Calculated properties

monoclinic Ni2CrVO6 (nickel chromium vanadium oxide) (space group P21/m)
functional: PBE+U
heat of formation: -1.8 eV/atom

orthorhombic InLiS (indium lithium sulfide) (space group Pma2)
functional: rVV10
heat of formation: -0.7 eV/atom

orthorhombic ZrHf2NbSi4 (zirconium hafnium niobium silicide) (space group Pmmm)
functional: GGA-PBEsol
heat of formation: -0.5 eV/atom

tetragonal ordered Zr0.5Ti0.5N (space group P4/mmm)
functional: LDA
heat of formation: -2.1 eV/atom